Simulation summary

transition-state theory on rev-vdW-DF2//r²SCAN+rVV10 run on bare Rh(111), reaction C4H9S* → C4H8 + SH* at a full inhibitor layer of butanethiol (bound by BuSH → C4H9S* + ½ H2; 7.0 per nm²), 0.99 nm² cell (remark: r2SCAN+rVV10 missed its lab check on layers' densities and losses; a higher saddle may lie on the way; a lower path may exist; its electronic state is in doubt; r2SCAN+rVV10's magnetism here may be an artefact; with estimated vibrations) finished: Arrhenius Ea of the forward reaction at 250 °C = 2.20 eV, log10 of the forward rate constant in s⁻¹ at 250 °C = -8.5, lg(k_rev/s⁻¹), T = 250 °C = -2.1
transition-state theory on optB88-vdW//r²SCAN+rVV10 run on clean Pt(111) surface, reaction C4H9S* → C4H8 + SH* at a full inhibitor layer of butanethiol (bound by BuSH → C4H9S* + ½ H2; 5.4 per nm²), simulation cell cross-section 1.67 nm² (remark: r2SCAN+rVV10 missed its lab check on layers' densities and losses; a higher saddle may lie on the way; the reference surface relaxed to a lower form; with estimated vibrations) finished: Arrhenius Ea of the forward reaction at 250 °C = 1.58 eV, log10 of the forward rate constant in s⁻¹ at 250 °C = -2.3
transition-state theory on optB88-vdW//r²SCAN+rVV10 run on bare Cu(111), reaction 2 PC8H18O3* → PC8H18O2* + PC8H17O3* + HO* at a full inhibitor layer of octylphosphonic acid (bound by OctPO3H2 → PC8H18O3* + ½ H2; 5.4 per nm²), 1.48 nm² cell (remark: r2SCAN+rVV10 missed its lab check on layers' densities and losses; a lower path may exist; other bonds change too; with estimated vibrations) finished: Arrhenius Ea of the forward reaction at 250 °C = 2.65 eV, log10 of the forward rate constant in s⁻¹ at 250 °C = -12.2, log10 of the forward rate per site in s⁻¹ at 250 °C, ignoring the reverse reaction = -12.2
transition-state theory on HSE06-D3(BJ)//r²SCAN+rVV10 run on non-crystalline Al2O3 with 7.2 surface OH groups per square nanometer, reaction C7H5O2* + H* → PhCOOH at a full inhibitor layer of benzoic acid (bound by PhCOOH + OH* → C7H5O2* + H2O; 4.5 per nm²), simulation cell cross-section 1.11 nm² (remark: r2SCAN+rVV10 missed its lab check on layers' densities and losses; one patch of a glass that a learned potential made; the saddle may be that of another motion; the slab has a lower form) finished: Arrhenius Ea of the forward reaction at 250 °C = 1.28 eV, log10 of the forward rate constant in s⁻¹ at 250 °C = 1.1, lg(k_rev/s⁻¹), T = 250 °C = 11.6
transition-state theory on r²SCAN+rVV10 run on clean Ru(0001) surface, reaction C2H5S* → C2H5* + S* at a full inhibitor layer of diethyl sulfide (bound by Et2S → C2H5S* + C2H5*; 2.5 per nm²), simulation cell cross-section 1.57 nm² (remark: this method missed its lab check on layers' densities and losses; with estimated vibrations) finished: Arrhenius Ea of the forward reaction at 250 °C = 0.59 eV, forward log10 A (A in s⁻¹, 250 °C) = 13.3, log10 of the forward rate constant in s⁻¹ at 250 °C = 7.5, log10 of the forward rate per site in s⁻¹ at 250 °C, ignoring the reverse reaction = 7.5
transition-state theory on optB88-vdW//r²SCAN+rVV10 run on clean W(110) surface, reaction C3H7O* → C3H7* + O* at a full inhibitor layer of isopropanol (bound by iPrOH → C3H7O* + ½ H2; 4.0 per nm²), simulation cell cross-section 1.48 nm² (remark: r2SCAN+rVV10 missed its lab check on layers' densities and losses; a higher saddle may lie on the way; an unconfirmed saddle; an upper limit; its electronic state is in doubt; with estimated vibrations) finished: Arrhenius Ea of the forward reaction at 250 °C = 0.68 eV, log10 of the forward rate constant in s⁻¹ at 250 °C = 6.9, log10 of the forward rate per site in s⁻¹ at 250 °C, ignoring the reverse reaction = 6.9